According to DFT (r2SCAN), SbSc5Se4 in Immm has a degree of current spin polarization (negative when minority-spin dominated) of 0.00 %, a min. plasma freq. over all directions of 3.96 eV, a highest Drude plasma frequency along any direction of 5.16 eV, a ρλ product of 13.6 10⁻¹⁶ Ω m², a ρλ figure of merit along the optimum axis of 11.2 10⁻¹⁶ Ω m² and a product of bulk resistivity and mean free path along the least favourable axis of 17.4 10⁻¹⁶ Ω m².

According to DFT (r2SCAN), zirconium nickel arsenide (Zr3NiAs2) in Pnma has a degree of current spin polarization (negative when minority-spin dominated) of 0.00 %, a min. plasma freq. over all directions of 1.61 eV, a highest Drude plasma frequency along any direction of 3.43 eV, a ρλ product of 23.7 10⁻¹⁶ Ω m², a ρλ figure of merit along the optimum axis of 13.4 10⁻¹⁶ Ω m² and a product of bulk resistivity and mean free path along the least favourable axis of 59.1 10⁻¹⁶ Ω m².

According to DFT (r2SCAN), Li6MgAl2 in R-3m has a degree of current spin polarization (negative when minority-spin dominated) of 0.00 %, a min. plasma freq. over all directions of 4.29 eV, a highest Drude plasma frequency along any direction of 5.35 eV, a ρλ product of 16.9 10⁻¹⁶ Ω m², a ρλ figure of merit along the optimum axis of 13.2 10⁻¹⁶ Ω m² and a product of bulk resistivity and mean free path along the least favourable axis of 19.7 10⁻¹⁶ Ω m².

At the DFT (r2SCAN) level, intermetallic CaCuSn in Imm2 shows a degree of current spin polarization (negative when minority-spin dominated) of 0.00 %, a min. plasma freq. over all directions of 2.30 eV, a highest Drude plasma frequency along any direction of 4.05 eV, a ρλ product of 27.5 10⁻¹⁶ Ω m², a ρλ figure of merit along the optimum axis of 16.1 10⁻¹⁶ Ω m² and a product of bulk resistivity and mean free path along the least favourable axis of 43.9 10⁻¹⁶ Ω m².

At the DFT (r2SCAN) level, intermetallic BaAuZn in P63/mmc shows a degree of current spin polarization (negative when minority-spin dominated) of 0.00 %, a min. plasma freq. over all directions of 4.14 eV, a highest Drude plasma frequency along any direction of 5.14 eV, a ρλ product of 14.5 10⁻¹⁶ Ω m², a ρλ figure of merit along the optimum axis of 14.1 10⁻¹⁶ Ω m² and a product of bulk resistivity and mean free path along the least favourable axis of 15.6 10⁻¹⁶ Ω m².

According to DFT (r2SCAN), niobium boride (Nb2B3) in Cmcm has a degree of current spin polarization (negative when minority-spin dominated) of 0.00 %, a min. plasma freq. over all directions of 4.71 eV, a highest Drude plasma frequency along any direction of 6.29 eV, a ρλ product of 11.1 10⁻¹⁶ Ω m², a ρλ figure of merit along the optimum axis of 8.8 10⁻¹⁶ Ω m² and a product of bulk resistivity and mean free path along the least favourable axis of 14.8 10⁻¹⁶ Ω m².

According to r²SCAN+rVV10, calcium indium phosphide (CaInP) in P4/nmm has a degree of current spin polarization (negative when minority-spin dominated) of 0.00 %, an rms electron velocity at the Fermi level of 7.16 10⁵ m/s, a min. plasma freq. over all directions of 2.17 eV, a ρλ product of 29.9 10⁻¹⁶ Ω m², a ρλ figure of merit along the optimum axis of 23.4 10⁻¹⁶ Ω m² and a product of bulk resistivity and mean free path along the least favourable axis of 67.1 10⁻¹⁶ Ω m².

At the DFT (r2SCAN) level, intermetallic TaRu4Ga3 in I4/mmm shows a degree of current spin polarization (negative when minority-spin dominated) of 0.00 %, a min. plasma freq. over all directions of 4.33 eV, a highest Drude plasma frequency along any direction of 4.98 eV, a ρλ product of 12.2 10⁻¹⁶ Ω m², a ρλ figure of merit along the optimum axis of 11.9 10⁻¹⁶ Ω m² and a product of bulk resistivity and mean free path along the least favourable axis of 12.9 10⁻¹⁶ Ω m².

At the r²SCAN+rVV10 level, LiAcBi in P4/nmm shows a degree of current spin polarization (negative when minority-spin dominated) of 0.00 %, an rms electron velocity at the Fermi level of 1.71 10⁵ m/s, a min. plasma freq. over all directions of 0.51 eV, a ρλ product of 206.1 10⁻¹⁶ Ω m², a ρλ figure of merit along the optimum axis of 172.3 10⁻¹⁶ Ω m² and a product of bulk resistivity and mean free path along the least favourable axis of 339.5 10⁻¹⁶ Ω m².

According to DFT (r2SCAN), Sr4RuPd in C2/c has a degree of current spin polarization (negative when minority-spin dominated) of 12 %, a min. plasma freq. over all directions of 1.52 eV, a highest Drude plasma frequency along any direction of 2.94 eV, a ρλ product of 39.1 10⁻¹⁶ Ω m², a ρλ figure of merit along the optimum axis of 22.0 10⁻¹⁶ Ω m² and a product of bulk resistivity and mean free path along the least favourable axis of 74.5 10⁻¹⁶ Ω m².

At the DFT (r2SCAN) level, intermetallic Ta2Au in Fmmm shows a degree of current spin polarization (negative when minority-spin dominated) of 0.00 %, a min. plasma freq. over all directions of 4.63 eV, a highest Drude plasma frequency along any direction of 6.40 eV, a ρλ product of 9.9 10⁻¹⁶ Ω m², a ρλ figure of merit along the optimum axis of 8.1 10⁻¹⁶ Ω m² and a product of bulk resistivity and mean free path along the least favourable axis of 17.4 10⁻¹⁶ Ω m².

At the DFT (r2SCAN) level, Zr3Ta3N in Fd-3m shows a degree of current spin polarization (negative when minority-spin dominated) of 0.00 %, a min. plasma freq. over all directions of 2.14 eV, a highest Drude plasma frequency along any direction of 2.14 eV, a ρλ product of 21.8 10⁻¹⁶ Ω m², a ρλ figure of merit along the optimum axis of 21.8 10⁻¹⁶ Ω m² and a product of bulk resistivity and mean free path along the least favourable axis of 21.8 10⁻¹⁶ Ω m².